Relaxed structures from a DFT study of O on C's site near the interface of SiO2 on the polar faces of 4H-SiC

They can include metastable forms and reference structures, such as a clean host or a free molecule. Learned potentials proposed many of the starting structures, and made any amorphous part.

A periodic cell (C90H8O64Si120, charge +2), relaxed in r2SCAN:
282
Lattice="11.0972 0 0 -0.4268 11.089 0 -0.8096 0.6209 25.9901" pbc="T T T"
C 4.05 4.678 0.496
C 4.933 1.646 0.639
C 10.856 0.106 0.743
C 7.957 1.042 0.717
C 1.889 2.374 0.745
C 0.981 5.323 0.706
C 6.127 6.873 0.691
C 8.285 9.025 0.684
C 2.345 10.521 0.715
C 10.014 3.057 0.769
C 7.029 3.897 0.76
C 9.178 6.071 0.801
O 3.181 7.621 0.835
C 0.227 8.269 0.775
C 5.28 9.797 0.763
Si 3.619 2.894 1.244
Si 2.738 5.785 1.247
Si 6.601 2.18 1.348
Si 5.741 5.125 1.304
Si 7.041 10.319 1.269
Si 1.455 0.652 1.373
Si 0.606 3.57 1.381
Si 8.736 4.318 1.387
Si -0.232 6.582 1.44
Si 7.861 7.332 1.358
Si 4.928 8.101 1.386
Si 1.879 8.842 1.378
Si 9.997 9.499 1.37
Si 4.043 11.055 1.361
Si 9.633 1.364 1.487
C 2.752 5.845 3.131
C 1.475 0.662 3.241
C 6.597 2.152 3.225
C 3.621 2.901 3.156
C 0.62 3.61 3.248
C 5.73 5.112 3.188
C 7.875 7.319 3.226
C 4.874 8.069 3.219
C 1.916 8.801 3.221
C 10.006 9.516 3.242
C 7.034 10.31 3.178
C 4.037 11.036 3.227
C 9.604 1.386 3.314
C 8.736 4.356 3.252
C -0.22 6.571 3.28
Si 5.314 3.384 3.85
Si 2.337 4.111 3.838
Si 4.459 6.332 3.845
Si 6.176 0.432 3.864
Si 3.187 1.178 3.861
Si 0.21 1.893 3.918
Si 8.302 2.632 3.893
Si 10.443 4.84 3.897
Si 7.443 5.592 3.862
Si 1.487 7.07 3.868
Si 9.583 7.804 3.894
Si 6.604 8.575 3.85
Si 3.611 9.318 3.881
Si 0.615 10.031 3.887
Si 8.73 10.751 3.896
C 6.172 0.417 5.746
C 5.315 3.381 5.738
C 2.344 4.125 5.731
C 7.443 5.595 5.741
C 4.455 6.343 5.728
C 1.495 7.074 5.744
C 6.59 8.565 5.733
C 3.186 1.173 5.752
C 0.204 1.896 5.783
C 8.3 2.631 5.763
C 10.444 4.849 5.764
C 9.585 7.807 5.764
C 3.609 9.304 5.757
C 0.625 10.028 5.766
C 8.726 10.753 5.768
Si 1.484 0.67 6.41
Si 9.581 1.395 6.392
Si 6.589 2.138 6.386
Si 3.616 2.892 6.396
Si 0.639 3.627 6.39
Si 8.729 4.359 6.382
Si 5.733 5.109 6.373
Si 2.763 5.843 6.395
Si -0.218 6.577 6.382
Si 7.866 7.326 6.373
Si 4.886 8.068 6.384
Si 1.908 8.799 6.402
Si 10.011 9.531 6.407
Si 7.018 10.28 6.404
Si 4.04 11.029 6.401
C 8.732 4.359 8.248
C 5.728 5.113 8.245
C -0.211 6.583 8.248
C 7.863 7.334 8.239
C 1.48 0.672 8.289
C 9.579 1.393 8.256
C 6.583 2.128 8.259
C 3.615 2.887 8.284
C 0.645 3.629 8.258
C 2.76 5.843 8.28
C 4.888 8.066 8.267
C 1.908 8.799 8.279
C 10.013 9.537 8.281
C 7.016 10.282 8.285
C 4.036 11.023 8.286
Si 6.994 3.86 8.849
Si 9.163 6.115 8.839
Si 7.876 0.92 8.926
Si 4.885 1.654 8.95
Si 1.911 2.403 8.934
Si 10.04 3.108 8.861
Si 4.035 4.61 8.929
Si 1.053 5.347 8.922
Si 6.166 6.833 8.901
Si 3.189 7.568 8.928
Si 0.198 8.303 8.913
Si 8.298 9.048 8.914
Si 5.311 9.786 8.932
Si 2.333 10.525 8.925
Si -0.663 11.268 8.918
C 10.051 3.098 10.717
C 6.985 3.851 10.694
C 9.162 6.122 10.682
C 7.879 0.925 10.83
C 1.908 2.412 10.834
C 4.038 4.612 10.829
C 1.051 5.345 10.825
C 6.166 6.832 10.792
C 3.193 7.57 10.827
C 0.193 8.298 10.796
C 8.296 9.048 10.803
C 5.31 9.786 10.829
C 2.327 10.526 10.807
C -0.668 11.277 10.804
C 4.881 1.653 10.871
Si 8.732 4.357 11.118
Si 1.472 0.678 11.422
Si 5.771 5.095 11.406
Si -0.258 6.564 11.413
Si 7.882 7.302 11.405
Si 1.896 8.802 11.432
Si 10.014 9.546 11.411
Si 9.587 1.429 11.466
Si 6.606 2.166 11.464
Si 3.601 2.904 11.511
Si 0.603 3.624 11.47
Si 2.764 5.846 11.469
Si 4.902 8.062 11.478
Si 7.021 10.282 11.453
Si 4.021 11 11.489
C 8.738 4.341 12.841
C 1.476 0.68 13.276
C 5.814 5.082 13.284
C -0.286 6.537 13.311
C 7.9 7.274 13.299
C 1.877 8.799 13.304
C 10.016 9.562 13.278
C 7.02 10.282 13.339
C 9.584 1.456 13.44
C 6.619 2.178 13.394
C 0.564 3.629 13.419
C 2.782 5.861 13.371
C 4.918 8.056 13.417
C 4.018 10.982 13.406
C 3.583 2.923 13.468
Si 7.636 5.441 13.817
Si 8.355 2.882 13.899
Si 10.195 4.796 13.869
Si 4.552 6.3 13.94
Si 1.42 7.075 13.912
Si 9.596 7.818 13.865
Si 0.618 10.048 13.901
Si 8.729 10.782 13.943
Si 6.166 0.428 13.974
Si 3.164 1.15 13.971
Si 0.224 1.877 14.006
Si 5.346 3.413 13.976
Si 6.661 8.53 13.979
Si 3.554 9.218 14.043
Si 2.246 4.196 14.054
C 8.718 4.41 15.165
H 1.259 7.149 15.359
O 9.538 7.955 15.496
O 0.675 10.218 15.548
O 6.042 0.429 15.589
O 2.964 1.037 15.603
O 5.503 3.62 15.61
O 4.782 6.161 15.571
O 6.986 8.572 15.613
O 8.733 10.531 15.577
O 0.428 1.665 15.668
O 1.995 4.475 15.673
O 3.322 8.94 15.661
Si 8.486 9.019 16.142
Si 1.537 0.555 16.227
H 8.699 4.452 16.251
Si 5.179 4.91 16.536
Si 6.218 0.743 17.147
H 10.399 1.721 17.115
Si 2.395 5.127 17.109
O 2.431 6.743 17.116
Si 3.071 8.238 17.116
O 7.442 1.786 17.304
O 3.875 4.564 17.433
O 6.272 5.275 17.667
O 8.752 8.972 17.713
O 1.663 0.431 17.832
O 4.886 1.442 17.773
O 4.532 8.173 17.794
O 6.084 10.403 17.871
O 10.006 1.513 17.976
O 2.083 9.102 18.073
O 1.493 4.569 18.339
Si 8.594 2.153 18.373
O 8.726 3.772 18.517
Si 5.578 9.059 18.626
O 8.954 6.482 18.695
Si 8.382 7.982 18.927
Si 1.476 10.332 18.927
O 6.773 8.054 19.047
Si 4.558 2.215 19.159
O 2.989 2.581 19.297
Si 5.879 5.041 19.26
O 5.481 3.486 19.441
Si 8.697 5.078 19.473
Si 1.876 3.681 19.647
O 0.051 10.042 19.631
H 4.832 5.938 19.743
O 8.122 1.466 19.771
O 4.859 9.55 19.982
O 7.229 5.232 20.14
O 0.522 2.984 20.213
O 2.493 10.649 20.183
O 4.96 1.167 20.325
O 9.038 8.583 20.273
O 9.797 4.876 20.643
Si 4.054 10.759 20.65
Si 10.059 9.722 20.767
O 2.431 4.63 20.886
Si 8.638 1.18 21.26
Si -0.538 3.599 21.283
O 9.223 10.997 21.304
O 9.496 2.481 21.734
O 1.039 6.689 21.716
O -0.243 9.049 22.037
O 7.328 0.936 22.216
Si 1.631 5.226 22.153
O 4.496 10.634 22.225
O 0.382 4.226 22.503
Si 0.124 7.627 22.642
Si 5.599 11.517 23.047
O 9.948 6.812 23.198
O 2.505 5.544 23.499
O 5.17 1.542 23.831
O 1.175 7.973 23.928
O 8.838 4.472 24.097
Si 2.512 8.742 24.145
O 4.137 3.737 24.232
O 2.419 10.288 24.163
O 9.776 2.047 24.314
O 5.033 6.041 24.287
O 6.696 8.247 24.272
O 3.976 8.265 24.268
O 8.704 10.388 24.313
O 6.136 10.644 24.298
O -0.01 11.231 24.312
O 2.573 1.687 24.393
Si 9.59 5.883 24.467
Si 3.65 5.198 24.591
Si 4.071 2.238 24.748
Si 5.366 7.516 24.827
Si 7.317 9.69 24.821
Si 1.469 11.408 24.879
Si 9.62 11.637 24.869
Si 8.795 3.128 25.032
O 7.442 2.142 25.309
O -0.07 5.724 25.269
O 8.552 6.774 25.348
H 0.996 3.021 25.64
H 6.249 4.497 25.655
H -0.619 8.861 25.67
H 4.468 10.43 25.661

A periodic cell (C90H8O64Si120, charge +4), relaxed in r2SCAN:
282
Lattice="11.0972 0 0 -0.4268 11.089 0 -0.8096 0.6209 25.9901" pbc="T T T"
C 4.06 4.661 0.48
O 3.185 7.84 0.535
C 4.928 1.654 0.624
C 10.842 0.123 0.737
C 7.95 1.06 0.708
C 1.874 2.395 0.736
C 0.94 5.314 0.672
C 6.128 6.88 0.688
C 8.275 9.037 0.679
C 5.295 9.845 0.746
C 2.317 10.587 0.722
C 9.993 3.064 0.761
C 7.019 3.91 0.754
C 9.17 6.082 0.788
C 0.207 8.292 0.759
Si 3.616 2.876 1.226
Si 2.682 5.602 1.24
Si 7.045 10.346 1.246
Si 6.591 2.193 1.331
Si 5.737 5.14 1.291
Si 7.855 7.342 1.341
Si 4.969 8.152 1.334
Si 1.846 8.914 1.328
Si 4.031 11.075 1.345
Si 1.436 0.68 1.36
Si 0.573 3.56 1.371
Si 8.725 4.331 1.37
Si -0.244 6.601 1.415
Si 9.979 9.517 1.353
Si 9.621 1.375 1.473
C 3.611 2.905 3.148
C 2.739 5.849 3.098
C 1.461 0.678 3.239
C 6.587 2.164 3.217
C 0.606 3.616 3.244
C 8.726 4.368 3.243
C 5.721 5.12 3.18
C 7.866 7.329 3.217
C 4.849 8.08 3.175
C 1.915 8.805 3.181
C 9.996 9.528 3.234
C 7.026 10.323 3.167
C 4.029 11.049 3.218
C 9.592 1.397 3.31
C -0.23 6.581 3.262
Si 6.168 0.444 3.846
Si 3.176 1.185 3.846
Si 5.305 3.392 3.832
Si 2.322 4.105 3.823
Si 7.434 5.603 3.843
Si 4.451 6.342 3.806
Si 1.474 7.082 3.83
Si 6.595 8.588 3.818
Si 3.601 9.332 3.849
Si 0.195 1.9 3.909
Si 8.29 2.643 3.875
Si 10.431 4.852 3.877
Si 9.573 7.817 3.873
Si 0.606 10.042 3.859
Si 8.72 10.763 3.881
C 6.164 0.427 5.737
C 3.178 1.182 5.745
C 5.305 3.39 5.73
C 2.335 4.135 5.723
C 7.434 5.605 5.732
C 4.444 6.354 5.702
C 1.489 7.084 5.72
C 6.578 8.575 5.713
C 3.601 9.314 5.736
C 0.194 1.906 5.783
C 8.291 2.642 5.757
C 10.436 4.86 5.755
C 9.579 7.817 5.753
C 0.62 10.036 5.751
C 8.719 10.763 5.764
Si 5.724 5.119 6.348
Si 7.858 7.336 6.349
Si 1.477 0.677 6.392
Si 9.571 1.406 6.378
Si 6.581 2.146 6.367
Si 3.609 2.899 6.379
Si 0.627 3.637 6.375
Si 8.72 4.37 6.361
Si 2.756 5.855 6.369
Si -0.223 6.588 6.358
Si 4.877 8.077 6.357
Si 1.903 8.808 6.376
Si 10.006 9.541 6.386
Si 7.01 10.289 6.382
Si 4.033 11.037 6.379
C 8.725 4.371 8.242
C 5.719 5.125 8.232
C -0.215 6.595 8.236
C 7.856 7.347 8.225
C 1.474 0.681 8.283
C 9.571 1.403 8.256
C 6.575 2.137 8.252
C 3.607 2.897 8.277
C 0.638 3.64 8.257
C 2.754 5.855 8.267
C 4.881 8.076 8.251
C 1.903 8.808 8.266
C 10.008 9.549 8.271
C 7.009 10.291 8.275
C 4.03 11.032 8.276
Si 6.986 3.867 8.832
Si 9.16 6.128 8.82
Si 7.871 0.925 8.916
Si 4.88 1.659 8.938
Si 1.908 2.408 8.926
Si 10.032 3.119 8.855
Si 4.03 4.618 8.915
Si 1.052 5.358 8.911
Si 6.161 6.842 8.882
Si 3.187 7.576 8.913
Si 0.198 8.312 8.898
Si 8.296 9.057 8.899
Si 5.307 9.793 8.918
Si 2.331 10.531 8.912
Si -0.664 11.276 8.909
C 10.05 3.105 10.727
C 6.976 3.861 10.684
C 9.157 6.137 10.67
C 7.874 0.935 10.826
C 1.903 2.424 10.83
C 4.032 4.624 10.821
C 1.049 5.357 10.82
C 6.161 6.845 10.778
C 3.189 7.582 10.819
C 0.189 8.309 10.788
C 8.291 9.059 10.794
C 5.305 9.797 10.822
C 2.323 10.536 10.8
C -0.673 11.29 10.799
C 4.874 1.663 10.866
Si 8.706 4.388 11.108
Si 1.463 0.694 11.425
Si 5.757 5.115 11.399
Si -0.267 6.58 11.413
Si 7.869 7.322 11.399
Si 1.887 8.818 11.435
Si 10.003 9.561 11.413
Si 9.575 1.44 11.48
Si 6.596 2.181 11.467
Si 3.594 2.921 11.519
Si 0.598 3.643 11.481
Si 2.756 5.863 11.472
Si 4.893 8.079 11.479
Si 7.01 10.297 11.457
Si 4.013 11.015 11.495
C 8.764 4.323 12.832
C 1.481 0.686 13.274
C 5.827 5.083 13.271
C -0.282 6.541 13.309
C 7.908 7.271 13.288
C 1.879 8.803 13.303
C 10.019 9.564 13.275
C 7.023 10.285 13.338
C 9.588 1.455 13.443
C 6.623 2.183 13.391
C 0.573 3.634 13.419
C 2.789 5.868 13.37
C 4.926 8.062 13.411
C 4.02 10.985 13.406
C 3.588 2.931 13.472
Si 7.631 5.452 13.825
Si 8.349 2.888 13.915
Si 10.196 4.809 13.883
Si 1.417 7.087 13.93
Si 9.594 7.829 13.88
Si 0.614 10.061 13.918
Si 6.162 0.44 13.998
Si 3.162 1.161 13.993
Si 0.227 1.887 14.031
Si 5.347 3.426 13.995
Si 4.554 6.312 13.953
Si 6.66 8.54 13.996
Si 8.725 10.787 13.966
Si 2.244 4.213 14.081
Si 3.552 9.227 14.067
C 8.705 4.43 15.159
H 1.253 7.159 15.374
O 9.537 7.959 15.501
O 6.042 0.448 15.6
O 2.96 1.034 15.613
O 5.527 3.643 15.611
O 4.81 6.17 15.564
O 6.997 8.57 15.614
O 0.669 10.231 15.552
O 8.735 10.528 15.585
O 0.443 1.678 15.673
O 1.976 4.501 15.678
O 3.325 8.941 15.665
H 8.676 4.477 16.245
Si 8.49 9.021 16.177
Si 1.536 0.558 16.263
Si 5.191 4.925 16.558
Si 2.393 5.143 17.131
O 2.445 6.758 17.101
Si 3.088 8.252 17.148
Si 6.231 0.752 17.175
H 10.439 1.821 17.173
O 7.46 1.791 17.301
O 3.873 4.567 17.412
O 6.279 5.301 17.675
O 8.77 8.979 17.735
O 4.895 1.447 17.784
O 4.559 8.182 17.791
O 1.654 0.431 17.855
O 6.107 10.399 17.859
O 10.015 1.529 17.989
O 2.099 9.124 18.08
O 1.494 4.581 18.346
Si 8.601 2.169 18.39
O 8.727 3.792 18.498
Si 5.597 9.07 18.647
O 8.966 6.498 18.693
Si 8.408 7.995 18.97
Si 1.484 10.335 18.968
O 6.795 8.074 19.069
Si 4.572 2.225 19.179
O 3.01 2.619 19.305
Si 5.9 5.051 19.281
O 5.512 3.492 19.42
Si 8.717 5.091 19.473
Si 1.887 3.706 19.672
O 0.07 10.025 19.671
O 8.13 1.474 19.778
H 4.842 5.94 19.753
O 4.861 9.572 19.979
O 7.252 5.245 20.148
O 0.544 2.989 20.227
O 2.507 10.678 20.194
O 4.974 1.18 20.34
O 9.072 8.583 20.312
O 9.825 4.885 20.626
Si 4.063 10.771 20.677
Si 10.092 9.718 20.832
O 2.42 4.686 20.887
Si 8.66 1.188 21.269
Si -0.52 3.613 21.29
O 9.244 11.008 21.318
O 9.509 2.498 21.733
O 1.077 6.764 21.8
O -0.221 9.086 22.125
O 7.353 0.943 22.225
Si 1.628 5.276 22.168
O 4.518 10.645 22.237
O 0.384 4.263 22.506
Si 0.18 7.683 22.769
Si 5.62 11.526 23.046
O 9.962 6.834 23.209
O 2.502 5.537 23.522
O 5.203 1.559 23.829
O 8.797 4.485 24.087
O 1.108 7.948 24.141
O 4.146 3.731 24.219
O 9.757 2.057 24.305
O 5.069 6.022 24.296
O 6.67 8.257 24.268
O 2.395 10.192 24.314
O 8.71 10.382 24.317
O 6.148 10.668 24.314
O -0.013 11.258 24.308
O 2.595 1.658 24.355
Si 9.566 5.889 24.44
O 3.901 8.196 24.36
Si 3.674 5.196 24.56
Si 4.076 2.231 24.718
Si 2.424 8.653 24.68
Si 5.332 7.525 24.809
Si 7.313 9.689 24.807
Si 1.476 11.394 24.863
Si 9.615 11.647 24.85
Si 8.774 3.138 25.012
O 7.426 2.157 25.309
O -0.113 5.644 25.274
O 8.556 6.797 25.341
H 0.982 3.031 25.63
H 6.24 4.515 25.649
H 4.484 10.48 25.643
H -0.656 8.885 25.655

A periodic cell (C90H8O64Si120), relaxed in r2SCAN:
282
Lattice="11.0972 0 0 -0.4268 11.089 0 -0.8096 0.6209 25.9901" pbc="T T T"
O 2.645 8.101 0.075
C 4.112 4.612 0.516
C 4.947 1.617 0.642
C 7.947 1.035 0.744
C 6.218 6.825 0.72
C 8.242 9.044 0.71
C 2.287 10.668 0.694
C 10.832 0.15 0.759
C 1.889 2.446 0.761
C 10.04 3.087 0.798
C 7.069 3.881 0.784
C 1.078 5.413 0.771
C 9.228 6.087 0.823
C 0.094 8.347 0.794
C 5.208 9.691 0.828
Si 3.642 2.899 1.241
Si 1.777 8.961 1.202
Si 5.783 5.106 1.302
Si 2.963 5.904 1.313
Si 6.968 10.286 1.284
Si 1.438 0.734 1.365
Si 6.602 2.174 1.353
Si 0.645 3.657 1.392
Si 8.764 4.338 1.396
Si 7.883 7.325 1.366
Si 9.927 9.547 1.385
Si 4.015 11.024 1.35
Si 9.623 1.391 1.495
Si -0.192 6.632 1.454
Si 4.851 7.879 1.453
C 1.939 8.795 3.122
C 1.474 0.682 3.246
C 6.601 2.152 3.242
C 3.632 2.896 3.172
C 5.745 5.108 3.212
C 2.78 5.819 3.221
C 7.894 7.324 3.249
C 7.029 10.309 3.201
C 4.035 11.033 3.234
C 9.604 1.399 3.331
C 0.632 3.625 3.271
C 8.751 4.367 3.27
C -0.203 6.589 3.301
C 4.914 8.049 3.308
C 9.998 9.537 3.261
Si 1.521 7.075 3.844
Si 0.634 10.029 3.843
Si 6.171 0.429 3.864
Si 3.194 1.178 3.855
Si 0.213 1.906 3.918
Si 8.305 2.642 3.895
Si 5.321 3.385 3.856
Si 2.351 4.113 3.857
Si 10.46 4.857 3.902
Si 7.454 5.598 3.869
Si 4.473 6.326 3.893
Si 9.595 7.814 3.898
Si 6.612 8.571 3.868
Si 3.623 9.298 3.851
Si 8.725 10.763 3.902
C 1.51 7.08 5.746
C 6.176 0.415 5.759
C 3.193 1.17 5.76
C 0.208 1.897 5.795
C 8.305 2.634 5.777
C 5.322 3.378 5.758
C 2.352 4.113 5.762
C 10.455 4.852 5.78
C 7.454 5.596 5.761
C 4.473 6.331 5.777
C 9.596 7.81 5.778
C 6.61 8.566 5.763
C 3.612 9.299 5.754
C 0.639 10.024 5.751
C 8.731 10.759 5.783
Si 1.491 0.666 6.398
Si 9.586 1.397 6.393
Si 6.594 2.135 6.387
Si 3.623 2.886 6.402
Si 0.647 3.625 6.396
Si 8.739 4.362 6.385
Si 5.746 5.103 6.388
Si 2.772 5.839 6.397
Si -0.202 6.582 6.377
Si 7.879 7.327 6.381
Si 4.897 8.066 6.384
Si 1.919 8.798 6.392
Si 10.023 9.534 6.395
Si 7.025 10.279 6.409
Si 4.043 11.021 6.392
C 1.486 0.666 8.291
C 9.585 1.391 8.266
C 6.59 2.124 8.271
C 3.623 2.881 8.299
C 0.649 3.625 8.273
C 8.739 4.355 8.262
C 5.738 5.106 8.267
C 2.764 5.839 8.294
C -0.203 6.581 8.255
C 7.873 7.329 8.254
C 4.894 8.064 8.279
C 1.914 8.796 8.284
C 10.022 9.536 8.283
C 7.023 10.281 8.299
C 4.042 11.018 8.292
Si 9.172 6.111 8.841
Si 7.882 0.916 8.929
Si 1.916 2.397 8.933
Si 10.046 3.104 8.866
Si 7.002 3.853 8.857
Si 4.041 4.605 8.932
Si 1.059 5.344 8.925
Si 6.172 6.829 8.904
Si 3.195 7.564 8.927
Si 0.205 8.3 8.909
Si 8.306 9.045 8.912
Si 5.316 9.783 8.933
Si 2.338 10.521 8.922
Si -0.657 11.265 8.915
Si 4.891 1.648 8.95
C 10.054 3.091 10.727
C 6.99 3.843 10.707
C 9.167 6.114 10.69
C 7.883 0.919 10.839
C 1.911 2.405 10.84
C 4.042 4.606 10.84
C 1.055 5.339 10.834
C 6.17 6.826 10.801
C 3.196 7.564 10.834
C 0.197 8.292 10.801
C 8.302 9.042 10.808
C 5.314 9.78 10.837
C 2.33 10.521 10.811
C -0.663 11.271 10.809
C 4.886 1.645 10.88
Si 8.737 4.35 11.123
Si 1.476 0.671 11.421
Si 5.775 5.088 11.409
Si -0.253 6.557 11.413
Si 7.887 7.295 11.403
Si 1.899 8.796 11.43
Si 10.018 9.54 11.41
Si 9.591 1.421 11.468
Si 6.61 2.158 11.469
Si 3.605 2.896 11.512
Si 0.607 3.617 11.47
Si 2.767 5.84 11.471
Si 4.904 8.056 11.477
Si 7.025 10.275 11.453
Si 4.024 10.993 11.489
C 8.74 4.333 12.847
C 1.477 0.672 13.279
C 5.817 5.074 13.291
C -0.284 6.528 13.315
C 7.902 7.265 13.3
C 1.877 8.791 13.304
C 10.017 9.554 13.281
C 7.022 10.272 13.341
C 9.585 1.446 13.448
C 6.621 2.168 13.404
C 0.566 3.619 13.424
C 2.783 5.853 13.379
C 4.918 8.047 13.421
C 4.018 10.972 13.409
C 3.584 2.914 13.474
Si 7.638 5.433 13.821
Si 8.357 2.873 13.905
Si 10.197 4.787 13.873
Si 4.553 6.291 13.944
Si 1.42 7.068 13.912
Si 9.597 7.81 13.864
Si 0.619 10.04 13.9
Si 8.729 10.771 13.947
Si 6.167 0.416 13.975
Si 3.165 1.141 13.972
Si 0.227 1.868 14.008
Si 5.347 3.404 13.98
Si 6.66 8.519 13.975
Si 3.554 9.208 14.043
Si 2.246 4.187 14.058
C 8.721 4.402 15.172
H 1.255 7.147 15.358
O 9.537 7.941 15.495
O 0.673 10.209 15.547
O 6.038 0.399 15.59
O 2.963 1.024 15.604
O 5.499 3.608 15.615
O 4.782 6.15 15.576
O 6.98 8.554 15.609
O 8.729 10.512 15.581
O 0.431 1.656 15.671
O 1.984 4.461 15.676
O 3.312 8.926 15.659
Si 8.478 8.999 16.141
Si 1.537 0.543 16.231
H 8.702 4.443 16.258
Si 5.17 4.896 16.542
Si 6.208 0.711 17.15
H 10.386 1.717 17.111
Si 2.38 5.109 17.117
O 2.414 6.725 17.11
Si 3.054 8.221 17.112
O 7.431 1.755 17.299
O 3.864 4.551 17.43
O 6.258 5.251 17.677
O 8.729 8.934 17.709
O 4.874 1.411 17.76
O 4.518 8.143 17.777
O 1.237 11.502 17.83
O 6.072 10.369 17.869
O 9.99 1.488 17.964
O 2.069 9.086 18.064
O 1.483 4.551 18.345
Si 8.579 2.121 18.378
O 8.701 3.741 18.512
Si 5.553 9.03 18.627
O 8.921 6.443 18.693
Si 8.352 7.946 18.925
Si 1.454 10.308 18.931
O 6.742 8.016 19.034
Si 4.53 2.172 19.152
O 2.962 2.543 19.254
Si 5.858 5 19.27
O 5.457 3.445 19.427
Si 8.677 5.04 19.482
O 0.006 10.021 19.576
Si 1.858 3.642 19.651
H 4.81 5.897 19.748
O 8.104 1.424 19.763
O 4.813 9.516 19.964
O 7.207 5.187 20.147
O 0.491 2.949 20.182
O 2.463 10.619 20.187
O 4.924 1.123 20.311
O 8.998 8.562 20.256
O 9.778 4.832 20.64
Si 10.045 9.682 20.748
Si 4.025 10.718 20.675
O 2.438 4.542 20.898
Si 8.618 1.136 21.262
Si -0.55 3.556 21.284
O 9.208 10.959 21.279
O 1.015 6.579 21.647
O 9.476 2.44 21.714
O -0.232 8.994 21.956
O 7.309 0.9 22.204
Si 1.628 5.161 22.166
O 4.521 10.594 22.217
O 0.378 4.147 22.494
Si 0.214 7.605 22.608
Si 5.579 11.504 23.063
O 10.017 6.817 23.202
O 2.484 5.415 23.518
O 1.299 7.973 23.737
O 5.131 1.551 23.771
O 8.887 4.522 24.138
O 2.361 10.37 24.09
O 4.974 6.13 24.249
O 9.739 2.083 24.313
O 4.277 3.771 24.272
O 6.638 8.3 24.287
O 8.674 10.423 24.338
O -0.04 11.321 24.299
O 2.56 1.801 24.369
O 6.121 10.706 24.351
Si 9.652 5.94 24.503
O 3.899 8.364 24.452
Si 2.369 8.83 24.529
Si 3.671 5.202 24.61
Si 4.084 2.266 24.745
Si 1.466 11.492 24.829
Si 5.284 7.59 24.865
Si 7.286 9.714 24.852
Si 9.595 11.678 24.884
Si 8.797 3.173 25.065
O 7.438 2.177 25.336
O -0.016 5.801 25.322
O 8.581 6.819 25.361
H 1 3.088 25.657
H 6.269 4.501 25.679
H -0.772 8.899 25.692
H 4.386 10.311 25.726
